formula  space group  case  method  remark  result
IrO<sub>4</sub>W(010)  Cmmm, #65  film thickness 10.0 Å  r2SCAN  -  surface formation energy 1.07 J m⁻²
B1 magnesium selenide  -  Ge<sub>Se</sub> defect, 1-in-27 replacement  PET-OMat-S (machine-learned potential)  -  substitution energy 4.19 eV
BeS<sub>4</sub>Zn<sub>3</sub>(100)  I-42m, #121  film thickness 5.2 Å  HSE06  -  computed bandgap energy 1.81 eV
Al<sub>3</sub>Ga<sub>2</sub>NiSc<sub>3</sub>  P31m, #157  Cu<sub>Ga</sub> defect, 1-in-6 replacement  HSE06  -  near-Fermi-level density of states (DOS, window half-width ≈ 0.4 eV) 0.274 states/eV per atom
vanadium metal(111)  Fd-3m, #227  film thickness 9.9 Å  r2SCAN  -  near-Fermi-level density of states (DOS, window half-width ≈ 0.2 eV) 0.900 states/eV per atom
La2CuNiRu2Ge4  C222  -  SevenNet-0 (machine-learned potential)  -  transverse elastic wave velocity in the polycrystal 1.801 km/s; Debye temperature from elastic wave velocities 228.4 K
ordered HgS<sub>0.4</sub>Te<sub>0.6</sub>  I-4m2, #119  As<sub>S</sub> defect, 1-in-10 replacement  r²SCAN+D3(BJ)+SOC  doubtful: it includes the strain energy of another functional's geometry  substitution energy 0.99 eV
bismuth oxytelluride  I4/mmm, #139  Ga<sub>Bi</sub> defect, 1-in-10 replacement  PBEsol  -  cell parameter a 3.950 angstrom; c lattice constant 12.62 angstrom; average nearest-neighbor distance at the 4-coordinate dopant site 1.912 angstrom; relative change in volume per atom -0.901 %
caesium bromide  -  slab cut parallel to the (10-10) plane, ≈13-Å-thick layer  r2SCAN  -  electron affinity (EA) 0.44 eV
O<sub>12</sub>V<sub>5</sub>  P1, #1  neutral Li<sub>i</sub> defect, supercell of 34 atoms  PBEsol+DMFT  -  largest local d moment surviving at long times in the paramagnet 0.972 μB; largest instantaneous d-shell magnetic moment 1.641 μB
CoIrZn<sub>6</sub>  Pmm2, #25  -  r²SCAN+rVV10+SOC  -  near-Fermi-level density of states (DOS, window half-width ≈ 0.4 eV) 0.413 states/eV per atom
MgSeTe<sub>3</sub>Zn<sub>3</sub>  Cm, #8  -  HSE06  -  heat of formation -0.76 eV atom⁻¹